Computed values

bare TiN(100) slab, reaction Ru(dmbd)(CO)3 → Ru(dmbd)(CO)2* + CO* (Ru(dmbd)(CO)3 = tricarbonyl(2,3-dimethylbutadiene)ruthenium) at a full inhibitor layer of pyridine (bound by pyridine → C5H4N* + ½ H2; 4.5 per nm²), less one molecule per cell,, cell footprint 1.78 nm² by rev-vdW-DF2//r2SCAN+rVV10 (remark: not checked against measurements; its electronic state is in doubt) => activation energy from the adsorbed state 1.61 eV